am-Al2O3 with a surface OH concentration of 7.2 per nm², surface O atom (bonded to H and 2 Al, and to Hf of the adsorbate; donating an H bond to O; 1.2 Å below the adsorbate-free surface's top heavy atom) beside intact adsorbed Hf(NEtMe)4, coverage 0.45 per nm² | r2SCAN+rVV10 (remark: one small patch, and a learned potential made the glass; the surface is metastable, as it has a lower form; at best metastable, as a reacted form is lower) | O–H bond length: 1.00 angstrom | minimum bond distance r_min(O–Al): 1.91 angstrom | length of the longest oxygen–aluminum bond: 1.96 angstrom | oxygen–hafnium bond distance to the adsorbate: 2.57 angstrom | H···O distance as donor D in D–H···O: 1.67 angstrom
monoclinic HfO2 in P21/c, Lu on Hf's site, charge 0, spin 1/2, about C1 symmetry | HSE06 (remark: a lower, rearranged state exists) | integrated spin density summed over all Hf sites: -0.03 electrons | integrated spin density summed over all Lu sites: 0.00 electrons | integrated spin density summed over all O sites: 1.04 electrons
α-quartz GeO2 in P3121, vacancy of Ge next to interstitial H, charge 0, C1 symmetry, local vibrational mode: the highest of 4, mainly a stretch of O-H | r2SCAN | mode frequency (harmonic): 3661 cm-1 | harmonic frequency with the defect's H replaced by D: 2666 cm-1 | harmonic vibrational frequency with ¹⁸O substituted for ¹⁶O at an O site 0.97 Å from the defect H atom: 3649 cm-1
reaction Al(Me-amd)(C2H5)2* → Al(Me-amd)(C2H5)* + C2H5* on Al/Cu-terminated θ-CuAl2(101), Me-amd: N,N'-dimethylacetamidinate | harmonic transition-state theory on RPBE//rev-vdW-DF2 | log10 of the reverse rate constant in s⁻¹ at 300 °C, per site at unit coverages: 5.6 | base-10 logarithm of the reactive sticking coefficient at 300 °C: -12.3
substitutional chlorine impurity (Cl_O) in amorphous In-Ga-Zn-O of composition In:Ga:Zn = 1:1:4, at an O site originally bonded to Zn at 1.91 Å, Zn at 1.92 Å, In at 2.08 Å, Fermi level at the conduction band minimum, against ½Cl2 and ½O2 | r2SCAN (remark: a learned potential made the glass; not checked against measurements; one site in one model; includes a lasting rearrangement of the glass) | defect formation energy, q = +1: 0.25 eV
(111)-oriented polar orthorhombic ZrO2 (space group Pca2_1) between short-circuited (0001)-oriented ruthenium electrodes, 6 cation planes thick, hcp Ru strained to fit the film, abrupt single-domain model, polarization counted from cubic fluorite, polarized from bottom to top, with one O vacancy just above cation plane 4 from the bottom (by its place in the cubic fluorite), on a site that is fourfold in the bulk, one per 46 Å², neutral cell, planes counted from the interface that the polarization points away from | r2SCAN+rVV10 (remark: not checked against measurements) | average cation charge from Bader analysis in cation layer 1: 2.58 e | average cation charge from Bader analysis in cation layer 2: 2.68 e | average cation charge from Bader analysis in cation layer 3: 2.68 e | average cation charge from Bader analysis in cation layer 4: 2.47 e | average cation charge from Bader analysis in cation layer 5: 2.62 e | average cation charge from Bader analysis in cation layer 6: 2.51 e
aqueous conversion of [Ga(C6H19N4)(OH)(H2O)2]³⁺ (octahedral, singlet, ligand bound by 3 amine N, protonated at amine N) to [Ga(C6H18N4)(H2O)2]³⁺ (octahedral, singlet, ligand bound by 4 amine N), balanced by liquid water; ligand, in any protonation state: triethylenetetramine | PBE0-D3(BJ)/SMD//B3LYP-D4 with no outer waters (remark: not checked against measurements) | standard ΔG at 25 °C: -0.1 kJ/mol
transition state for diffusion of P into the Si-terminated C49-TiSi2(021) surface, axes a < c < b, 1.2 P atoms/nm², between its most stable site on the surface and that up to 2.37 Å deep | rev-vdW-DF2 (remark: the real surface would probably be partly covered by its own adatoms; the saddle leads to a state with a displaced host atom) | maximum host-atom displacement: 1.32 angstrom | elastic energy of the host crystal: 3.19 eV
non-crystalline In-Ga oxide of metal composition In:Ga = 1:1, In atom (neighbours O at 2.18, 2.19, 2.22, 2.23 and 2.37 Å; H at 1.76 Å; nearest metal Ga at 3.11 Å; 1.76 Å from the defect) at interstitial H (charge -1; as H on metal; nearest metals In at 1.8 Å, Ga at 2.9 Å, Ga at 3.0 Å, Ga at 3.2 Å and Ga at 3.3 Å) | HSE06 on r2SCAN geometries (remark: such values missed their lab check, which had only other elements; a learned potential made the glass; usually not the lowest form at this charge) | ¹¹⁵In nuclear quadrupole coupling constant (C_Q): -350 MHz | quadrupolar asymmetry: 0.45
wurtzite-type ZnO containing Al at 4.17% of cation sites and charge-balancing cation vacancies at 2.08% of cation sites, stress-free, one quasi-random Zn45Al2O48 cell, single domain | r2SCAN+rVV10 (remark: this method missed its lab check) | piezoelectric strain coefficient d33: 13.0 pm/V | piezoelectric strain coefficient d31: -6.3 pm/V | piezoelectric strain coefficient d15: -14.3 pm/V | d33,f of a substrate-clamped film along the c axis: 6.50 pm/V
SiO2(101) (α-cristobalite, single SiOH: 4.9 nm⁻²), O atom (in C5H7NiO2; bonded to C and Ni; one of 2 alike) of the adsorbed product of the step O-H* + Ni(acac)2 → O-Ni(acac)* + Hacac, coverage 0.61 per nm² | r2SCAN on r2SCAN+rVV10 geometries (remark: the product may have lower forms) | O Bader charge (ground state): -1.18 e | Bader charge on core-ionised O, counting the hole's positive charge: -0.72 e | adsorbate Bader electron gain in the core-hole state (overstates charge transfer): 0.18 | range (max − min) of O 1s shifts over like atoms in the initial-state approximation: 0.19 eV
reaction CpZrCl3* + AlCl3* → CpZrCl2* + AlCl4* on the Al-terminated ZrAl3(110) surface (D0_23 structure) | RPBE//rev-vdW-DF2 (remark: further bonds break past the saddle) | transition-state energy relative to the separately adsorbed reactants: 0.73 eV
interstitial N at the coincidence interface of C54 TiSi2(001) with N-terminated TiN(111), one solute atom per 1.38 nm², matched at 7:19 surface cells, rotated by 4.2°, TiN strained by -3.1% and -3.6%, with a the shortest axis and c the longest | RPBE (remark: the same calculation in r2SCAN missed its lab check; an idealized interface, with no sites tried inside the TiN; may depend strongly on the coverage; the host has moments that may be an artifact; the conductor would break within itself first; the fracture surfaces are metastable) | ΔW_sep per solute atom (Rice-Wang), solute on the TiSi2 fracture surface, negative for embrittlement: -1.05 eV
clean Pt(111), O atom (bonded to H and C, and to Pt of the surface) of intact adsorbed EtOH, coverage 0.94 per nm² | r2SCAN on r2SCAN+rVV10 geometries | O Bader charge (ground state): -1.14 e | Bader charge on core-ionised O, counting the hole's positive charge: -0.79 e | adsorbate Bader electron gain in the core-hole state (overstates charge transfer): 0.38
nickel monoaluminide in Pm-3m, atomic chlorine adsorbed on the (110) surface, unreconstructed, with the step along [1-11], on the vicinal (5 4 -1) surface with terraces 10.5 Å wide, one Cl per 9.9 Å of step, with Cl in the terrace's middle, bonded to 1 Ni of the terrace and 2 Al of the terrace | PBEsol (remark: converged only to about 0.04 eV) | work function change relative to the clean surface: -0.03 eV
aqueous [Ce(NCS)(H2O)7]²⁺, dodecahedral, doublet, ligand bound by 1 N; ligand, in any protonation state: thiocyanate | ωB97M-V/SMD//B3LYP-D4 with no outer waters | intrinsic atomic orbital (IAO) charge of the Ce atom: 1.51 e | total IAO charge on coordinated NCS: -0.71 e | average IAO charge per water ligand: 0.17 e | q_IAO(most positive H): 0.432 e | spin population ρs(Ce): 1.01